DFT results

* NaFeO₆I in P312, (112̄0) slab, 7.5-Å-thick slab: PBEsol+U net magnetic moment 0.44 μB per atom
* U₃ReO₁₂ in Im3̄m: HISS net magnetic moment 0.06 μB per atom
* Co₃Zn in R3̄m, (112̄0) slab, 7.5-Å-thick slab: HSE06 net magnetic moment 1.43 μB per atom
* Ru₂Ni₃Cu₂ in R3̄m: r2SCAN net magnetic moment 0.30 μB per atom
* CoPtNi₅ in R3m, (112̄0) slab, 3.8-Å-thick slab: PBEsol net magnetic moment 0.87 μB per atom
* zircon-type holmium orthovanadate: v2-sregTM net magnetic moment 0.67 μB per atom
* FeCo₅Zn₂ in I4/mmm, (100) slab, 9.8-Å-thick slab: r2SCAN net magnetic moment 1.38 μB per atom
* CoPt2Cu2 in R3m, (11-20) surface, 8.0 Å film: PBEsol net magnetic moment 0.45 μB per atom